Calculated properties

Compound; Symmetry; System; Functional; Result
ilmenite-type MgGeO3; #148; uniaxially strained by -3% along [0001], zero transverse strain; DFT-r2SCAN; "nearest-neighbor distance averaged over all atoms 1.881 Å; shortest O–neighbor distance in the first coordination shell 1.852 Å; maximum first-shell bond length around oxygen 2.137 Å"
Na2Li2CaP2; R-3m; on the lattice of Na2Li2SrP2; DFT-r2SCAN; "nearest-neighbor distance averaged over all atoms 2.770 Å; Ca-site bond length averaged over the 14 nearest neighbours 3.186 Å"
WVS4; #38; using the NbWS4 cell parameters; r2SCAN+D3(BJ); "nearest-neighbor distance averaged over all atoms 2.397 Å; V-site bond length averaged over the 6 nearest neighbours 2.377 Å"
chalcopyrite-type CuPN2; -; uniaxially strained by -3.6% along [001], zero transverse strain; DFT-r2SCAN; "nearest-neighbor distance averaged over all atoms 1.742 Å; shortest Cu–neighbor distance in the first coordination shell 2.073 Å; maximum first-shell bond length around copper 2.073 Å"